Within r2SCAN+rVV10, AlMe2Cl adsorbed on hydroxylated α-Al2O3(1-102), with 4.1 terminal OH and 4.1 bridging OH per nm² (coverage 0.82 per nm², intact) is found to have a shortest bond from adsorbate Cl to surface Al of 2.42 Å, a shortest bond from adsorbate Al to surface O of 1.85 Å, a shortest hydrogen bond (O-H···Cl, from the surface's H to the acceptor) of 2.44 Å, a largest change in Al-Cl bond length on adsorption of 0.166 Å and a largest change in Al-C bond length on adsorption of 0.016 Å.